{"compound": "BaGeZn", "space_group": "P6_3/mmc", "method": "HISS", "DOS within ~0.2 eV of EF [states/eV per atom]": 0.096}
{"compound": "PbSbTi2Zr2", "space_group": "I4mm", "method": "vdW-DF3-opt1", "DOS within ~0.2 eV of EF [states/eV per atom]": 0.857}
{"compound": "Mo2Si", "space_group": "P4/nmm", "method": "DFT-LDA", "DOS within ~0.2 eV of EF [states/eV per atom]": 0.745}
{"compound": "AuAs", "space_group": "Imma", "system": "on the lattice of AuP", "method": "optB88-vdW", "DOS within ~0.2 eV of EF [states/eV per atom]": 0.034}
{"compound": "Ga2ScSrZn2", "space_group": "P-3m1", "system": "on the lattice of SrYZn2Ga2", "method": "GGA-PBEsol", "DOS within ~0.2 eV of EF [states/eV per atom]": 0.434, "Drude plasma energy ħω_p averaged over directions [eV]": 3.883, "intraband plasma frequency ωp (E ∥ ab) [eV]": 4.233, "Drude ħω_p (c-axis component) [eV]": 3.066, "ρ0λ averaged over transport directions [10⁻¹⁶ Ω m²]": 18.45, "basal-plane ρλ [10⁻¹⁶ Ω m²]": 15.79}
{"compound": "ordered Al0.5Ga0.5Co", "space_group": "Fm-3m", "method": "WC", "DOS within ~0.2 eV of EF [states/eV per atom]": 0.589, "Fermi velocity averaged over the Fermi surface [10⁵ m/s]": 2.762}
{"compound": "AuInPd4", "space_group": "C2/m", "system": "at 3 GPa", "method": "WC", "DOS within ~0.2 eV of EF [states/eV per atom]": 0.479}
{"compound": "In3Zn", "space_group": "Pm-3m", "method": "TM", "remark": "doubtful", "DOS within ~0.2 eV of EF [states/eV per atom]": 0.385, "Fermi velocity averaged over the Fermi surface [10⁵ m/s]": 15.15}
{"compound": "MnPt2Sc", "space_group": "I4/mmm", "method": "r²SCAN", "DOS within ~0.2 eV of EF [states/eV per atom]": 0.334, "Fermi velocity averaged over the Fermi surface [10⁵ m/s]": 6.272, "spin polarization P close to the Fermi level [%]": -20.30, "largest atomic spin magnetic moment [μ_B]": 4.233}
{"compound": "Nb4Ta3", "space_group": "I4/mmm", "system": "+1.5% biaxial strain in the (110) plane", "method": "GGA-PBEsol", "DOS within ~0.2 eV of EF [states/eV per atom]": 1.479, "ΔE vs. the undeformed cell [meV atom⁻¹]": 3.545, "direction-averaged in-plane stress σip (positive for tension) [GPa]": 2.465}
{"compound": "V3B2", "space_group": "P4/mbm", "method": "GGA-PBEsol", "DOS within ~0.2 eV of EF [states/eV per atom]": 0.363}
{"compound": "AgCuO2", "space_group": "Pmmm", "method": "r2SCAN+rVV10", "DOS within ~0.2 eV of EF [states/eV per atom]": 0.493, "Fermi velocity averaged over the Fermi surface [10⁵ m/s]": 3.095}
{"compound": "GaNbPd6", "space_group": "P4/mmm", "system": "on the lattice of NbNi6Ga", "method": "r²SCAN", "DOS within ~0.2 eV of EF [states/eV per atom]": 0.178}
{"compound": "MoN4Ta3", "space_group": "P-6m2", "method": "r²SCAN", "DOS within ~0.2 eV of EF [states/eV per atom]": 0.367}
{"compound": "ordered Sn0.8Ge0.1Si0.1", "space_group": "I-4", "method": "MS-B86bl", "DOS within ~0.2 eV of EF [states/eV per atom]": 0.024}
{"compound": "InMgPt2", "space_group": "Fm-3m", "method": "mBEEF", "DOS within ~0.2 eV of EF [states/eV per atom]": 0.380, "Fermi velocity averaged over the Fermi surface [10⁵ m/s]": 9.335}
{"compound": "HfMo3V2", "space_group": "Cmmm", "method": "HSE", "DOS within ~0.2 eV of EF [states/eV per atom]": 0.836}
{"compound": "InGa3P3Bi", "space_group": "R3m", "method": "TM", "DOS within ~0.2 eV of EF [states/eV per atom]": 0.340}
{"compound": "La2AsTe", "space_group": "R-3m", "system": "+1% biaxial strain in the (11-20) plane", "method": "r2SCAN+SOC", "DOS within ~0.2 eV of EF [states/eV per atom]": 0.446, "Fermi velocity averaged over the Fermi surface [10⁵ m/s]": 5.309, "ΔE vs. the undeformed cell [meV atom⁻¹]": 2.272, "direction-averaged in-plane stress σip (positive for tension) [GPa]": 1.132}
{"compound": "BaSi2SrZn2", "space_group": "P-3m1", "method": "SG4", "DOS within ~0.2 eV of EF [states/eV per atom]": 0.285}
{"compound": "Al3CuGe2La3", "space_group": "P-62m", "method": "HISS+SOC", "DOS within ~0.2 eV of EF [states/eV per atom]": 0.397}
{"compound": "ordered In0.5Al0.5Sb", "space_group": "P4/mmm", "method": "GGA-PBEsol", "DOS within ~0.2 eV of EF [states/eV per atom]": 0.615, "Drude plasma energy ħω_p averaged over directions [eV]": 9.474, "intraband plasma frequency ωp (E ∥ ab) [eV]": 9.877, "Drude ħω_p (c-axis component) [eV]": 8.611, "ρ0λ averaged over transport directions [10⁻¹⁶ Ω m²]": 6.790, "basal-plane ρλ [10⁻¹⁶ Ω m²]": 6.404}
{"compound": "rutile O2Ru", "system": "+1.8% shear strain between [110] and [001]", "method": "MVS", "DOS within ~0.2 eV of EF [states/eV per atom]": 0.552}
{"compound": "GaTaV2", "space_group": "P4/mmm", "method": "GGA-PBEsol", "DOS within ~0.2 eV of EF [states/eV per atom]": 0.742, "Fermi velocity averaged over the Fermi surface [10⁵ m/s]": 2.629, "Hill shear modulus [GPa]": 87.12, "VRH Young's modulus [GPa]": 225.9, "elastic stiffness c11 [GPa]": 290.5, "elastic stiffness c12 [GPa]": 152.6}
{"compound": "Rh7Ga", "space_group": "Fm-3m", "system": "+2.4% uniaxial strain along [001], other dimensions held", "method": "r2SCAN+rVV10+SOC", "DOS within ~0.2 eV of EF [states/eV per atom]": 1.031, "ΔE vs. the undeformed cell [meV atom⁻¹]": 9.574, "uniaxial tensile stress (negative in compression) [GPa]": 9.017}
{"compound": "Cu4Sc3Si2", "space_group": "P-62m", "system": "on the lattice of Sc3Zn4Si2", "method": "HSE", "DOS within ~0.2 eV of EF [states/eV per atom]": 0.414}
{"compound": "CuGaGe", "space_group": "F-43m", "method": "vdW-DF3-opt2", "DOS within ~0.2 eV of EF [states/eV per atom]": 0.347, "Fermi velocity averaged over the Fermi surface [10⁵ m/s]": 11.04}
{"compound": "AsGa2In3N4", "space_group": "R3m", "system": "+0.75% uniaxial strain along [0001]", "method": "DFT-LDA", "DOS within ~0.2 eV of EF [states/eV per atom]": 0.038}
{"compound": "CoO2Pd delafossite", "method": "r2SCAN+rVV10", "DOS within ~0.2 eV of EF [states/eV per atom]": 0.123}
{"compound": "Cd3CoNi2", "space_group": "P4/mmm", "method": "r²SCAN", "DOS within ~0.2 eV of EF [states/eV per atom]": 0.584}
{"compound": "CuPSnTe", "space_group": "R3m", "method": "MS-PBEl", "DOS within ~0.2 eV of EF [states/eV per atom]": 0.226, "Fermi velocity averaged over the Fermi surface [10⁵ m/s]": 4.233}
{"compound": "Ge2W", "space_group": "I4/mmm", "method": "WC", "DOS within ~0.2 eV of EF [states/eV per atom]": 0.282, "Fermi velocity averaged over the Fermi surface [10⁵ m/s]": 4.486}